* Ga1 N1, vacancy-Fe pair (V_Ga–Fe_Ga), total magnetic moment 5 μB for q = -1 and 6 μB for q = -2: HISS (remark: may be a broken-symmetry spin state; the spin is unsure; the carrier's state changes on the way, so the curve is extrapolated; from an extrapolated curve; such barriers missed their lab check, and real ones can be far lower) classical capture barrier from the configuration-coordinate curves (electron capture at charge -1) 0.72 eV
* fluorinated β-Ga2O3(010), with 11.6 F per nm², ligand transfer F* + TiCl4 → Cl* + TiFCl3, which hands Cl to a top Ga atom (originally bonded to 3 F and 2 O; already with 2 Cl in place of as many F), 1.37 nm² cell: RPBE//r2SCAN+rVV10 (remark: not checked against measurements; the surface is metastable, as it has a lower form) adsorption energy before reaction (negative if bound) 0.15 eV
* Ca1 F2 (No. 225), cleavage fracture on (100) planes, fluorite-type structure, stepped cut in a 3.84 × 7.69 Å cell: HSE06 on r2SCAN geometries (remark: not checked against measurements; may depend on the slab's thickness) relaxed work of separation (both faces together, for the lowest structure found in r2SCAN) 1.588 J/m²
* (100) face of cubic TaN carrying 2.6 adsorbed fluorine atoms per nm², with no adsorbates beforehand, reaction 1/2 F2(g) → F(surface), 0.77 nm² surface cell: r2SCAN+rVV10 (remark: not checked against measurements; the starting surface has a lower form) mean reaction energy (from 1.3 per nm² up to this coverage) -4.88 eV
* Ti-O cleavage reaction in the wet etch of Ti silicate by aqueous OH⁻ (model cluster TiF₃-OSi(OH)₃), hydrolysis reaction, 3 additional explicit waters, etchant concentration 1 mol/L: ωB97M-V/SMD//B3LYP-D4 (remark: this method missed its lab check; includes the metal's uptake of water; the metal may hold too few waters; forms with a further bridge, which can be much lower, were left out) Gibbs energy of the reactant complex relative to the separated reactants (25 °C) -108.6 kJ/mol, Gibbs energy of the transition state relative to the separated reactants (Ti-O breaks, 25 °C) -83.9 kJ/mol, Gibbs energy of the product complex relative to the separated reactants (25 °C) -93.1 kJ/mol
* the gas-phase protolysis SiI(OCH3)3 + HI → SiI2(OCH3)2 + CH3OH: r2SCAN-D4//ωB97X-D3(BJ) reaction enthalpy at 298 K 42.2 kJ/mol
* hafnon (HfSiO₄), Co dopant on a Hf site, charge -1, spin 2, about C2v symmetry, nucleus: Si with 4 O at 1.63 to 1.64 Å, 3.61 Å from the atom with the most spin, mean of 2 alike: PBEsol on HSE06 geometries (remark: the isotropic part lacks core polarization) isotropic ²⁹Si hyperfine coupling a -4.51 MHz, axial ²⁹Si hyperfine coupling b (A∥ = a + 2b) -0.85 MHz
* borosilicate glass with four B to 15 Si (modelled as Si30B8O72), reaction B-O + H2 → B-H + H-O of one molecule with one B-O bond, at one 1.37 Å bond picked for a low transition state, with the attacked B bonded to 3 O, and the leaving O to 1 B and 1 Si at an angle of 124° to the bond, before the molecule comes: r2SCAN+rVV10 (remark: the glass is a bond-switching model) Bader charge of the attacked B 2.43 e, Bader charge of the leaving O -1.62 e
* bare hexagonal La2O3(0001), etch step *OH + *OH → *O + H2O(g) (H2O forming from OH and a neighbouring OH; once the site has reacted with 2 HF), 1.20 nm² cell: r2SCAN+rVV10 (remark: other bonds change too; the initial surface may have a lower form) zero-point correction to the reaction energy (to the separated products) -0.05 eV
* product complex of the gas-phase protolysis Ta((CH3)3CN)(N(CH3)2)3 + CH3CH(CH3)OH → Ta(CH3CH(CH3)O)((CH3)3CN)(N(CH3)2)2 + HN(CH3)2, spin multiplicity 1: ωB97X-D3(BJ) Ta-N distance (bond that the reaction breaks) 2.41 Å, Ta-N Mayer bond order (bond that the reaction breaks) 0.33, H-O distance (bond that the reaction breaks) 2.55 Å, H-O Mayer bond order (bond that the reaction breaks) 0.00, Ta-O distance (bond that the reaction forms) 1.98 Å, Ta-O Mayer bond order (bond that the reaction forms) 0.91
* single Sn_Si substitutional defect in the first atomic layer of tetragonal MoSi₂(110) with mixed Mo/Si termination, Sn does not stay on-site when relaxed: rev-vdW-DF2 height of Sn above the clean surface's top atoms 1.21 Å, displacement of Sn from the lattice site 1.21 Å, distance from Sn to the nearest Si 2.87 Å, distance from Sn to the nearest Mo 2.99 Å, Bader charge of Sn 0.12 e, largest displacement of a host atom 0.08 Å
* rutile-type TiO₂ with 2 substitutional Ga on the Ti sublattice and 2 interstitial Li per 8-formula-unit cell, lowest-energy configuration found, relaxed to zero stress, space group C2, parent rutile axes with a ≤ b: DFT (LDA) (remark: the same calculation in r2SCAN+rVV10 missed its lab check; functionals give different forms of the rutile cell; undoped rutile TiO2 comes out much too soft) soft-mode frequency along a 139 cm-1, soft-mode frequency along b 210 cm-1, soft-mode frequency along c 109 cm-1, soft-mode share of the ionic permittivity along a 0.15, soft-mode share of the ionic permittivity along b 0.60, soft-mode share of the ionic permittivity along c 0.11
* alpha-Al₂O₃ (No. 167), Si-N pair (Si_Al–N_O), q = +1, point group C1: RPBE at r2SCAN's lattice mean distance from Si to 3 O neighbours (for the defect's Si) 1.801 Å, bond length N-Si (at the defect) 1.790 Å
* gas-phase reaction NbCl₅ + CH₃SH → Nb(CH₃S)Cl₄ + HCl: PW6B95-D3(BJ)//ωB97X-D3(BJ) (remark: the same calculation in ωB97M-V missed its lab check on transition metals' reaction enthalpies) reaction enthalpy at 298 K 7.4 kJ/mol
* amorphous GaZnO_x (Ga/Zn = 5/1), O atom (bonded to 2 Ga; to 2 Ga and 1 Zn without the defect; 3.84 Å from the defect) at interstitial H (charge -1; as a hydroxyl; nearest metals Ga at 2.3 Å, Ga at 2.4 Å, Ga at 2.6 Å, Ga at 2.7 Å and Zn at 3.1 Å): DFT (r2SCAN) (remark: such values missed their lab check; a learned potential made the glass; metals trap two of the electrons; the sign means little, as η is near 1) quadrupole coupling C_Q of ¹⁷O -4.61 MHz, field-gradient asymmetry η 0.94
* N_Si–H complex near the Si(001)/Si₃N₄ interface, 4.3 angstroms inside the silicon from interface 1: HISS (remark: one site in one model; a metastable level in HSE06; the same calculation in HSE06 missed its lab check) transition level above valence band of Si (+2/+1) 0.54 eV
* diamond (C), substitutional Sr atom, q = +1, 2S = 3, no scattering by free electrons or holes: HSE06 (partly with r2SCAN force constants) + T-matrix and Boltzmann transport (remark: the same calculation in r2SCAN missed its lab check on dopants that give free carriers; leaves out scattering by the defect's spin or reorientation; rough, as it's largely extrapolated to long waves; from a small supercell, whose images affect the defect strongly) lattice thermal conductivity at 300 K (1e21 defects/cm³) 104 W/(m K)
* Si1 Ti1 (No. 62), Li diffusion by exchange with a vacancy, on the Si site, paired with a V_Si, axes b < c < a: DFT (r2SCAN) (remark: this method missed its lab check) activation energy of diffusion at a fixed vacancy concentration 2.50 eV
* polar orthorhombic (Pca21) Hf0.5Zr0.5O2 with Tm on 6.25% of the cation sites and compensating vacancies on 1.56% of the O sites, stress-free, one quasi-random Hf15Zr15Tm2O63 cell, single domain, axis 1 the long one and 3 along the polarization as counted from fluorite: hybrid DFT (HSE06) (remark: not checked against measurements) piezoelectric constant d33 -1.4 pm/V, piezoelectric constant d31 -3.2 pm/V, piezoelectric constant d32 -2.1 pm/V, piezoelectric constant d15 -3.3 pm/V, piezoelectric constant d24 6.5 pm/V, piezoelectric constant d33,f of a clamped film (along c) -2.97 pm/V
* amorphous SnO2, one Kr atom, at one cell's lowest site, centred 2.28 Å from the nearest atom of the undisturbed glass, closest contact Kr to O 2.65 Å: r2SCAN+rVV10 (remark: not checked against measurements; a learned potential made the glass) solution energy (from the free gas, negative if bound) 1.55 eV, zero-point correction to the solution energy 0.03 eV
* Ag segregated to the coincidence interface between Mo(110) and body-centered cubic Ta(110), solute coverage 1 atom per 0.63 nm², 9:8 coincidence cell, 19.5° rotation, Ta strained 1.1% and 1.1%: DFT (r2SCAN) (remark: this method missed its lab check; an idealized interface, with no sites tried inside the Ta; an atom of the conductor has entered the other material) Rice-Wang change in the work of separation per solute atom (negative if embrittling) (solute on the Mo fracture surface) -2.39 eV, change in the work of separation per area (solute on the Mo fracture surface) -0.61 J/m²
* Al1 Ni3 (No. 221), phosphorus trapped by the nickel vacancy, P coordinated by 8 Ni and 4 Al, vacancy formation energy included, P referenced to P2 gas and removed Ni to elemental Ni: RPBE on rescaled r2SCAN geometries (remark: not checked against measurements; run without spin, though r2SCAN would give the crystal moments) solution energy (without zero-point energy) -1.56 eV, solution energy (with zero-point energy from r2SCAN) -1.54 eV
* ferroelectric LiTaO₃ (No. 161), Pd interstitial: hybrid DFT (HSE06) (remark: a lower state may be missing; a charge may not be stable; the guest may have taken a host atom's site; this method missed its lab check on levels) zero phonon line (electron capture at charge +3) 3.11 eV, relaxation energy (electron capture at charge +3) 1.51 eV, mean phonon energy (electron capture at charge +3) 70 meV, lower bound on the Huang Rhys factor (electron capture at charge +3) 21.5, classical barrier to nonradiative capture (electron capture at charge +3) 0.43 eV, emission peak if radiative (electron capture at charge +3) 1.60 eV
* amorphous In-Ga-Zn-O (In:Ga:Zn = 2:1:1), O atom (neighbours Ga at 1.83 Å (which has 3 O), Zn at 1.99 Å (4 O), In at 2.18 Å (6 O); 3.35 Å from the defect) at an O vacancy with one H 3.2 Å away (charge 0; as H on metal; the missing O was bonded to 2 Ga and 1 Zn; the metals nearest to the vacant site are Ga at 1.8 Å, In at 1.9 Å, Zn at 1.9 Å, Ga at 3.2 Å and Ga at 3.3 Å): DFT (r2SCAN) (remark: not checked against measurements; a learned potential made the glass; this form is never the stable one in HSE06) isotropic ¹⁷O hyperfine coupling -40.5 MHz, principal ¹⁷O hyperfine value (smallest in size) -27.8 MHz, principal ¹⁷O hyperfine value (middle in size) -28.2 MHz, principal ¹⁷O hyperfine value (largest in size) -65.4 MHz